Simulation summary

| crystal | space group | functional | RPBE-calculated oxygen adsorption energy ΔE_O* [eV] | ΔE_ads(CO) at the RPBE level [eV] | relative adsorption energy E_ad(O) − E_ad(CO) at the RPBE level [eV] |
|---|---|---|---|---|---|
| (001) tetragonal ErAsSe surface | P4/nmm, tetragonal | RPBE | 1.17 | -0.22 | 1.39 |